{"formula": "TlCuPSe3", "sg": "P21/c", "xc": "r2SCAN", "elastic tensor component C46 [GPa]": -5.2}
{"formula": "CuPt5Y6", "sg": "Immm, No. 71", "xc": "r2SCAN", "lightness (L*)": 73, "redness (a*)": 1, "CIE 1976 b* coordinate": 15, "metric chroma C*ab": 15}
{"formula": "SrYZn10", "sg": "Pmmm, No. 47", "xc": "r2SCAN", "4d-projected electron count per Y site in the occupied bands": 2.9, "occupied Y 4d band center relative to the Fermi level [eV]": -2.11, "3d-projected electron count per Zn site in the occupied bands": 10, "occupied Zn 3d band center relative to the Fermi level [eV]": -7.65}
{"formula": "FeMg14MnO16", "sg": "Pmmm, No. 47", "xc": "r2SCAN", "average on-site plus induced spin moment μs per Mn [μ_B]": 4.91, "average on-site plus induced spin moment μs per Fe [μ_B]": 3.91}
{"formula": "Ta2CSe2", "sg": "R-3m", "xc": "HSE06", "theoretical bandgap energy [eV]": 0.00}
{"formula": "AlCaGaIr", "sg": "C2/m, No. 12", "xc": "r2SCAN", "theoretical Eg (with SOC) [eV]": 0.00}
{"formula": "Sr2CuIO6", "sg": "I4/m", "xc": "r2SCAN", "absolute value of the nuclear quadrupole coupling constant of copper [MHz]": 6.03, "highest Cu NQR frequency [MHz]": 3.02, "Vzz at the I nucleus [×10²¹ V/m²]": -1.58, "electric field gradient asymmetry η at the iodine nucleus": 0.00, "absolute value of the nuclear quadrupole coupling constant of iodine [MHz]": 26.2, "highest I NQR frequency [MHz]": 7.87}
{"formula": "Ca3Pt8Cu", "sg": "R3m", "xc": "r2SCAN", "first-neighbor distance r(Pt–Pt) [angstrom]": 2.65, "minimum Pt–Cu interatomic distance [angstrom]": 2.75, "minimum Ca–Pt interatomic distance [angstrom]": 3.02}
{"formula": "CaZn3O4", "sg": "Cm", "xc": "r2SCAN + spin-orbit coupling", "Eg (r2SCAN+SOC) [eV]": 1.80}
{"formula": "EuMoON2", "sg": "P1", "xc": "r2SCAN", "average volume per atom [Å3/atom]": 12.5}
{"formula": "Ge4IrPd3Sc2", "sg": "P-4m2, No. 115", "xc": "r2SCAN", "lightness (L*)": 79, "redness (a*)": 0.00, "CIE 1976 b* coordinate": 5, "metric chroma C*ab": 5}
{"formula": "UNCl", "sg": "P4/nmm", "xc": "r2SCAN", "absolute value of the nuclear quadrupole coupling constant of chlorine [MHz]": 2.03, "highest Cl NQR frequency [MHz]": 1.01}